Crystal  Space group  Case  Functional  Remark  Result  measured
Cu2NiSn4  C2/m  uniaxially strained by -1% along [001]  r²SCAN  -  lattice constant a 12.41 Å; lattice constant b 4.155 Å; lattice constant c 5.310 Å; density 8.302 g/cm³; mean distance to the nearest neighbour 2.584 Å; shortest distance from Ni to its first shell of neighbours 2.536 Å  -
Cu2PtZn3Zr3  P-62m  -  r²SCAN  doubtful: it relaxed to a cell whose proportions differ from the given one's by over 8%  lowest optical phonon at the zone centre (negative if imaginary) 98.22 cm⁻¹  -
MgCdO2  R-3m  +0.8% biaxial strain in the (0001) plane  r²SCAN  -  energy relative to the unstrained cell 1.161 meV/atom; mean in-plane stress, positive in tension 2.264 GPa  -
MnP2V3  I4mm  -  MS-B86bl  -  energy of formation -0.66 eV/atom  -
Ge5Si  P21  -  PET-OMat-S (machine-learned potential)  -  energy of formation 0.16 eV/atom  -
TiTa2Mo  F-43m  -  HSE06  -  theoretical band gap 0.00 eV  -
LiYPtPb  F-43m  on the lattice of LiYPtSn  PBEsol  doubtful  static permittivity 28.6  -
BaN2Ti  I-42d  -  SevenNet-0+D3(BJ) (machine-learned potential)  -  volume 17.0 Å³/atom  -
zirconium diselenide (ZrSe2)  R-3m  -  rVV10  -  theoretical band gap 0.21 eV  ZrSe2 (phase not stated): band gap = 1.2 eV (single crystal, 298 K, indirect, E perpendicular to c, optical transmission)
PbSe6Sn5  C2/m  -  HSE06  -  volume 27.4 Å³/atom  -
AlGaNSb  Cc  -  PBEsol  -  energy of formation -0.31 eV/atom  -
As2Ca2Mn3O2  I-4m2  -  SOGGA  -  volume 14.5 Å³/atom  -
Ca3GaO  Pm-3m  ε_biax = +1.6% in the (001) plane, all other strains zero  TM  -  density of states within about 0.2 eV of the Fermi level 0.677 states/eV per atom; energy relative to the unstrained cell 1.936 meV/atom; mean in-plane stress, positive in tension 1.615 GPa  -
C4GePb2Si3  R3m  under 6 GPa  PBEsol  -  density of states within about 0.2 eV of the Fermi level 0.126 states/eV per atom  -
AgCaCu  P4/nmm  fixed CaMgCu cell  PBEsol  -  density of states within about 0.2 eV of the Fermi level 0.475 states/eV per atom; Drude plasma energy (mean over directions) 4.439 eV; Drude plasma energy (in the basal plane) 5.025 eV; Drude plasma energy (along c) 2.936 eV; resistivity times mean free path, ρλ (mean over directions) 17.90 10⁻¹⁶ Ω m²; resistivity times mean free path, ρλ (in the basal plane) 14.15 10⁻¹⁶ Ω m²  -
Co3TaTi4  P4/mmm  -  r²SCAN  -  energy of formation -0.21 eV/atom  -